Computed values

Crystal	Method	Remark	Energy of the substitutional In above the most stable state of In there [eV]	Energy of the pair of substitutional In and a vacancy on Rh sites above the most stable state of In there [eV]
diffusion of In through the fcc Rh lattice	r²SCAN	this method missed its lab check	0.00	1.55